{"formula": "ZrIr2Cu", "sg": "P4/mmm, no. 123", "xc": "DFT-HSE06", "θD from the mean sound velocity [K]": 362.0}
{"formula": "BaAgZn2", "sg": "R3m", "xc": "DFT-PBEsol", "θD from the mean sound velocity [K]": 178.8}